Calculated properties

Within ωB97M-V//r2SCAN+rVV10, the reaction [C2H5S2]* + HfCl4 → Cl* + [C2H5S2]HfCl3 at a full inhibitor layer of 1,2-ethanedithiol (bound by ethanedithiol + OH* → C2H5S2* + H2O; 3.3 per nm²) on amorphous HfO2 with 6.7 OH per nm² (1.19 nm² cell) (remark: not checked against measurements; one patch of a glass that a learned potential made) is found to have a final-state energy with products adsorbed, relative to reactants at infinite separation of -1.43 eV.

Within rev-vdW-DF2//r2SCAN+rVV10, the reaction Ru(EtCp)2 → C14H17Ru* + H* (by C-H scission, on the surface's metal atoms; Ru(EtCp)2 = bis(ethylcyclopentadienyl)ruthenium) at a full inhibitor layer of 2,2,6,6-tetramethyl-3,5-heptanedione (enol) (bound by Hthd → C11H19O2* + ½ H2; 1.7 per nm²), less one molecule per cell, on clean TiN(100) surface (1.78 nm² surface unit cell) (remark: not checked against measurements; other bonds change too) is found to have a final-state energy with products adsorbed, relative to reactants at infinite separation of 0.03 eV.

Within rev-vdW-DF2//r2SCAN+rVV10, the reaction O-[C3H9Si]* + Hf(NMe2)4 → O-Hf(NMe2)3* + [C3H9Si]NMe2 (Hf(NMe2)4 = tetrakis(dimethylamido)hafnium) at a full inhibitor layer of (dimethylamino)trimethylsilane (bound by SiMe3(NMe2) + H* → SiC3H9* + C2H7N; 2.8 per nm²) on (0001) facet of wurtzite-type ZnO bearing 5.6 bridging hydroxyl (OH) groups per square nanometer (1.44 nm² surface unit cell) (remark: not checked against measurements; the polar slab has an unscreened field) is found to have a final-state energy with products adsorbed, relative to reactants at infinite separation of 1.96 eV.

The reaction N-H* + Si(NCO)4 → N-Si(NCO)3* + HNCO on amorphous Si3N4 with 4.3×10¹⁴ cm⁻² NH2 and 4.3×10¹⁴ cm⁻² NH (1.16 nm² surface unit cell) was studied in ωB97M-V//r2SCAN+rVV10 (remark: not checked against measurements; its edge-sharing tetrahedra may be unusually reactive; one patch of a glass that a learned potential made; the slab has a lower form), where its final-state energy with products adsorbed, relative to reactants at infinite separation equals -1.49 eV, its ΔE, separated reactants → separated products equals -0.92 eV and its energy cost of desorbing the volatile by-product equals 0.57 eV.

The reaction O-H* + Mo(PhEt)2 → O-Mo(PhEt)(PhEt·H)* (Mo(PhEt)2 = bis(ethylbenzene)molybdenum) on a-Si2N2O with NH2, OH and NH surface densities of 1.7, 3.4 and 3.4 nm⁻² (1.18 nm² surface unit cell) was studied in r2SCAN+rVV10 (remark: not checked against measurements; its edge-sharing tetrahedra may be unusually reactive; one patch of a glass that a learned potential made; the slab has a lower form), where its final-state energy with products adsorbed, relative to reactants at infinite separation equals -0.21 eV.

The reaction O-H* + MoCl5 → O-MoCl4* + HCl at a full inhibitor layer of benzoic acid (bound by PhCOOH + OH* → C7H5O2* + H2O; 4.5 per nm²), less one molecule per cell, on a-Al2O3 with a surface OH coverage of 7.2 per nm² (1.11 nm² surface unit cell) was studied in HSE06-D3(BJ)//r2SCAN+rVV10 (remark: not checked against measurements; one patch of a glass that a learned potential made; other bonds change too; the slab has a lower form), where its final-state energy with products adsorbed, relative to reactants at infinite separation equals -1.27 eV and its ΔE, separated reactants → separated products equals -1.20 eV.

The reaction MoO2Cl2 → MoO2Cl* + Cl* at a full inhibitor layer of acetic acid (bound by AcOH → C2H3O2* + ½ H2; 5.2 per nm²) on bare c-TaN(100) (distorted) (1.54 nm² surface unit cell) was studied in r2SCAN+rVV10 (remark: not checked against measurements; the ideal slab's distortion is peculiar to this cell), where its final-state energy with products adsorbed, relative to reactants at infinite separation equals 0.81 eV.

The reaction MoCp2H2 → C10H11Mo* + H* (by C-H scission; MoCp2H2 = bis(cyclopentadienyl)dihydridomolybdenum) at a full inhibitor layer of aniline (bound by aniline → C6H6N* + ½ H2; 2.7 per nm²) on clean W(110) surface (1.48 nm² surface unit cell) was studied in optB88-vdW//r2SCAN+rVV10 (remark: not checked against measurements; the inhibitors move aside, over an unknown barrier), where its final-state energy with products adsorbed, relative to reactants at infinite separation equals -0.17 eV.

Within ωB97M-V//r2SCAN+rVV10, the reaction O-H* + Hf(NMe2)4 → O-Hf(NMe2)3* + HNMe2 (Hf(NMe2)4 = tetrakis(dimethylamido)hafnium) on Si0.5Ge0.5(100) surface with each dimer's Si bearing OH and its Ge bearing H, on alternate sides of the dimer row (1.22 nm² surface unit cell) (remark: not checked against measurements; one random arrangement of the alloy) is found to have a final-state energy with products adsorbed, relative to reactants at infinite separation of -2.45 eV, a ΔE, separated reactants → separated products of -1.56 eV and an energy cost of desorbing the volatile by-product of 0.89 eV.

The reaction O-H* + Ru(EtCp)2 → O-Ru(EtCp)* + EtCpH (Ru(EtCp)2 = bis(ethylcyclopentadienyl)ruthenium) at a full inhibitor layer of pyridine (bound by pyridine → C5H4N* + H*; 2.0 per nm²), less one molecule per cell, on amorphous MoO3 with 4.1 × 10¹⁴ OH/cm² (model of Mo native oxide) (1.46 nm² surface unit cell) was studied in HSE06-D3(BJ)//r2SCAN+rVV10 (remark: not checked against measurements; one patch of a glass that a learned potential made), where its ΔE, separated reactants → separated products equals 1.45 eV.

Within r2SCAN+rVV10, the reaction HfCpCl3 → HfCl3* + C5H5* (HfCpCl3 = trichloro(cyclopentadienyl)hafnium) on bare Co(0001) (0.84 nm² cell) (remark: not checked against measurements) is found to have a final-state energy with products adsorbed, relative to reactants at infinite separation of -2.32 eV.

Within rev-vdW-DF2//r2SCAN+rVV10, the reaction Ti(NMe2)4 → Ti(NMe2)3* + NMe2* (Ti(NMe2)4 = tetrakis(dimethylamido)titanium) on non-crystalline RuO2 skin on Ru(0001) carrying 3.8 OH groups per nm² (native oxide of ruthenium, modelled) (1.57 nm² surface unit cell) (remark: not checked against measurements; its electronic state is in doubt; one patch of a glass that a learned potential made; other bonds change too) is found to have a reaction energy from the separated reactants to the adsorbed products, with the surface annealed of -1.98 eV.

The reaction Ru(EtCp)2 → Ru(EtCp)* + EtCp* (Ru(EtCp)2 = bis(ethylcyclopentadienyl)ruthenium) at a full inhibitor layer of (dimethylamino)trimethylsilane (bound by SiMe3(NMe2) → SiC5H14N* + ½ H2; 2.0 per nm²), less one molecule per cell, on clean Rh(111) surface (0.99 nm² surface unit cell) was studied in rev-vdW-DF2//r2SCAN+rVV10 (remark: not checked against measurements; its electronic state is in doubt; r2SCAN+rVV10's magnetism here may be an artefact), where its final-state energy with products adsorbed, relative to reactants at infinite separation equals -1.47 eV.

The reaction Ru(tmm)(CO)3 → C7H5O3Ru* + H* (by C-H scission; Ru(tmm)(CO)3 = tricarbonyl(trimethylenemethane)ruthenium) at a full inhibitor layer of butanal (bound by butanal → C4H7O* + ½ H2; 5.4 per nm²) on clean Pt(111) surface (1.67 nm² surface unit cell) was studied in rev-vdW-DF2//r2SCAN+rVV10 (remark: not checked against measurements; the inhibitors move aside, over an unknown barrier; the reference layer relaxed to a lower form), where its final-state energy with products adsorbed, relative to reactants at infinite separation equals 2.50 eV.

The reaction Si-H* + MoCl5 → Si-MoCl4* + HCl on hydrogen-terminated silicon (110) surface with one H atom on each topmost Si (1.25 nm² surface unit cell) was studied in r2SCAN+rVV10 (remark: not checked against measurements), where its final-state energy with products adsorbed, relative to reactants at infinite separation equals 0.54 eV, its ΔE, separated reactants → separated products equals 0.73 eV, its overall reaction energy, separated reactants to separated products (annealed surface) equals 0.44 eV and its energy cost of desorbing the volatile by-product equals 0.19 eV.

The reaction TiBr4 → TiBr3* + Br* at a full inhibitor layer of aniline (bound by aniline → C6H6N* + ½ H2; 1.9 per nm²) on bare Ru(0001) (1.57 nm² cell) was studied in rev-vdW-DF2//r2SCAN+rVV10 (remark: not checked against measurements), where its final-state energy with products adsorbed, relative to reactants at infinite separation equals -3.53 eV.

Within optB88-vdW//r2SCAN+rVV10, the reaction [C3H7O]* + HfCp(NMe2)3 → NMe2* + [C3H7O]Hf(C5H5)(NMe2)2 (HfCp(NMe2)3 = (cyclopentadienyl)tris(dimethylamido)hafnium) at a full inhibitor layer of isopropanol (bound by iPrOH → C3H7O* + ½ H2; 3.4 per nm²) on clean Cu(111) surface (1.48 nm² surface unit cell) (remark: not checked against measurements) is found to have a final-state energy with products adsorbed, relative to reactants at infinite separation of -0.99 eV and a ΔE, separated reactants → separated products of 0.00 eV.

The reaction Ru(EtCp)2 → Ru(EtCp)* + EtCp* (Ru(EtCp)2 = bis(ethylcyclopentadienyl)ruthenium) at a full inhibitor layer of (dimethylamino)trimethylsilane (bound by SiMe3(NMe2) → SiC5H14N* + ½ H2; 1.9 per nm²) on clean Ir(111) surface (1.59 nm² surface unit cell) was studied in optB88-vdW//r2SCAN+rVV10 (remark: not checked against measurements; the inhibitors move aside, over an unknown barrier), where its final-state energy with products adsorbed, relative to reactants at infinite separation equals 1.59 eV.

The reaction AlH3(NMe3) → AlH3* + NMe3 (AlH3(NMe3) = trihydrido(trimethylamine)aluminium) at a full inhibitor layer of (dimethylamino)trimethylsilane (bound by SiMe3(NMe2) + H* → SiC3H9* + C2H7N; 2.8 per nm²), less one molecule per cell, on a-SiO2 with a surface OH coverage of 4.1 per nm² (1.45 nm² surface unit cell) was studied in HSE06-D3(BJ)//r2SCAN+rVV10 (remark: not checked against measurements; one patch of a glass that a learned potential made; the slab has a lower form), where its ΔE, separated reactants → separated products equals 0.46 eV.

The reaction O-H* + MoCp2H2 → O-MoH2(C5H5)* + CpH (MoCp2H2 = bis(cyclopentadienyl)dihydridomolybdenum) on amorphous Ta2O5 with 4.7 OH per nm² (1.27 nm² cell) was studied in HSE06-D3(BJ)//r2SCAN+rVV10 (remark: not checked against measurements; one patch of a glass that a learned potential made; the slab has a lower form), where its final-state energy with products adsorbed, relative to reactants at infinite separation equals -0.23 eV, its ΔE, separated reactants → separated products equals 1.03 eV, its overall reaction energy, separated reactants to separated products (annealed surface) equals 0.93 eV and its energy cost of desorbing the volatile by-product equals 1.26 eV.

Within ωB97M-V//r2SCAN+rVV10, the reaction Ru(acac)(CO)2* + H2 → RuH(CO)2* + Hacac on hydroxylated monoclinic ZrO2(-111), with 4.5 bridging OH per nm², carrying the product of Ru(acac)2(CO)2 → Ru(acac)(CO)2* + acac* (1.33 nm² surface unit cell) (remark: not checked against measurements; the precursor's own reaction is doubtful) is found to have a final-state energy with products adsorbed, relative to reactants at infinite separation of 1.18 eV, a ΔE, separated reactants → separated products of 1.75 eV and an energy cost of desorbing the volatile by-product of 0.57 eV.

The reaction Hf(OtBu)4 → C16H35HfO4* + H* (by C-H scission; Hf(OtBu)4 = tetrakis(tert-butoxo)hafnium) on clean NiAl(110) surface (0.92 nm² surface unit cell) was studied in r2SCAN+rVV10 (remark: not checked against measurements), where its final-state energy with products adsorbed, relative to reactants at infinite separation equals -1.38 eV.

The reaction O-H* + Hf(OtBu)4 → O-Hf(OtBu)3* + tBuOH (Hf(OtBu)4 = tetrakis(tert-butoxo)hafnium) on 4H-SiC(0001) with 1 ML of OH (one atop each surface Si) (1.80 nm² surface unit cell) was studied in optB88-vdW//r2SCAN+rVV10 (remark: not checked against measurements; on the hexagonally stacked one of this polytype's two terraces), where its ΔE, separated reactants → separated products equals -1.60 eV.

Within rev-vdW-DF2//r2SCAN+rVV10, the reaction Mo(NMe2)3* + H2 → MoH(NMe2)2* + HNMe2 on a-TiO2 with chemisorbed Mo(NMe2)3 (OH: 4.1 nm⁻², bound through O, formed from Mo(NMe2)4 + O-H* with HNMe2 released) (1.46 nm² surface unit cell) (remark: not checked against measurements; one patch of a glass that a learned potential made; the precursor's own reaction is doubtful) is found to have a final-state energy with products adsorbed, relative to reactants at infinite separation of 0.02 eV and an overall reaction energy, separated reactants to separated products (annealed surface) of 0.99 eV.

The reaction HfCp(OMe)3 → C8H13HfO3* + H* (by C-H scission; HfCp(OMe)3 = (cyclopentadienyl)trimethoxohafnium) on bare (001) face of TiSi2 in the C54 structure (Strukturbericht notation) (1.57 nm² surface unit cell) was studied in rev-vdW-DF2//r2SCAN+rVV10 (remark: not checked against measurements; other bonds change too; the slab has a lower form), where its final-state energy with products adsorbed, relative to reactants at infinite separation equals -2.93 eV.

The reaction MoF5* + H2 → MoHF4* + HF on Cu2O(100) with a bridging-OH density of 5.6 nm⁻² (copper native-oxide model), holding the O-MoF5* left when MoF6 reacts with O-H* and releases HF (1.43 nm² surface unit cell) was studied in HSE06-D3(BJ)//r2SCAN+rVV10 (remark: not checked against measurements; its electronic state is in doubt; other bonds change too; the precursor's own reaction is doubtful), where its ΔE, separated reactants → separated products equals 1.37 eV and its energy cost of desorbing the volatile by-product equals 0.48 eV.

Within r2SCAN+rVV10, the reaction [C6H5N]H* + Hf(NMe2)4 → [C6H5N]Hf(NMe2)3* + HNMe2 (Hf(NMe2)4 = tetrakis(dimethylamido)hafnium) at a full inhibitor layer of aniline (bound by aniline → C6H6N* + H*; 2.7 per nm²) on adsorbate-free (010) face of NiSi (Miller indices referred to the Pnma cell with b shortest) (1.13 nm² surface unit cell) (remark: not checked against measurements; other bonds change too; the slab has a lower form) is found to have a final-state energy with products adsorbed, relative to reactants at infinite separation of -0.69 eV and a ΔE, separated reactants → separated products of 0.17 eV.

The reaction Ge-H* + HfCl4 → Ge-HfCl3* + HCl on Ge(100)-(2×1):H with one H per dimer atom (1.28 nm² surface unit cell) was studied in HSE06-D3(BJ)//r2SCAN+rVV10 (remark: not checked against measurements), where its final-state energy with products adsorbed, relative to reactants at infinite separation equals 0.44 eV, its ΔE, separated reactants → separated products equals 0.86 eV and its energy cost of desorbing the volatile by-product equals 0.42 eV.

The reaction Ru(tmm)(CO)3 → Ru(tmm)(CO)2* + CO* (Ru(tmm)(CO)3 = tricarbonyl(trimethylenemethane)ruthenium) at a full inhibitor layer of (dimethylamino)trimethylsilane (bound by SiMe3(NMe2) → SiC5H14N* + H*; 2.7 per nm²) on unpassivated (111)-oriented CoSi2 with a terminal Si-Co-Si trilayer (1.10 nm² surface unit cell) was studied in optB88-vdW//r2SCAN+rVV10 (remark: not checked against measurements; a spectator ligand has slipped on or left its metal), where its final-state energy with products adsorbed, relative to reactants at infinite separation equals 1.79 eV.